Computed values

hexagonal U₂NiZnSn₂ (space group P-6m2), +2% (0001) biaxial strain | DFT (PBEsol) | atomic volume 19.5 Å³ per atom